{"compound": "tetragonal Cu2ZnI4", "space_group": "#121", "system": "(101) slab, 10.6 Å film", "method": "PBEsol", "electron affinity [eV]": 3.13}
{"compound": "Ba2HfS2Se2", "space_group": "I4/mmm", "system": "(100) surface, 12.3 Å film", "method": "r²SCAN", "electron affinity [eV]": 3.52}
{"compound": "tetragonal ordered HgSe0.2Te0.8", "space_group": "#82", "system": "(100) slab, 20.3 Å film", "method": "PBEsol", "electron affinity [eV]": 4.73}
{"compound": "NaGaO2", "system": "(010) film, about 7 Å thick, with Ag for the outermost Na", "method": "HSE06", "electron affinity [eV]": 4.33}
{"compound": "trigonal calcium nitride", "space_group": "#164", "system": "(10-11) slab, 14.8 Å film", "method": "LDA", "electron affinity [eV]": 1.45}
{"compound": "rhombohedral ordered Cd0.75Zn0.25S", "space_group": "#160", "system": "(11-20) slab, 8.1 Å film", "method": "HSE06", "electron affinity [eV]": 3.84}
{"compound": "Rb2TiCl4Br2", "space_group": "I4/mmm", "system": "(100) surface, 7.1 Å film", "method": "r²SCAN", "electron affinity [eV]": 4.82}
{"compound": "monoclinic Bi3AsSe3", "space_group": "#11", "system": "(010) slab, 4.2 Å film", "method": "r²SCAN", "electron affinity [eV]": 4.28}
{"compound": "SrV3O8", "space_group": "C2/m", "system": "(110) surface, 14.0 Å film", "method": "HSE06", "electron affinity [eV]": 4.07}
{"compound": "tetragonal PdCrO4", "space_group": "#109", "system": "(100) slab, 9.5 Å film", "method": "HISS", "remark": "doubtful", "electron affinity [eV]": 6.35}
{"compound": "monoclinic SnFBr", "space_group": "#11", "system": "ultrathin sheet, 1 layer", "method": "TPSS", "electron affinity [eV]": 2.75}
{"compound": "FeF2", "space_group": "C2/m", "system": "(110) surface, 6.5 Å film", "method": "PBEsol", "remark": "not the ground state", "electron affinity [eV]": 4.43}
{"compound": "rhombohedral GeSi6C", "space_group": "#160", "system": "(11-20) slab, 7.4 Å film", "method": "HSE06", "remark": "doubtful", "electron affinity [eV]": 4.96}
{"compound": "orthorhombic Li3BrI2", "space_group": "#44", "system": "(010) slab, 13.1 Å film", "method": "r²SCAN", "electron affinity [eV]": 2.00}
{"compound": "tetragonal BaAl2Te4", "space_group": "#125", "system": "(100) slab, 16.9 Å film", "method": "HSE06", "electron affinity [eV]": 3.46}
{"compound": "rhombohedral NaAcPo2", "space_group": "#166", "system": "(11-20) slab, 12.0 Å film", "method": "r²SCAN", "electron affinity [eV]": 2.81}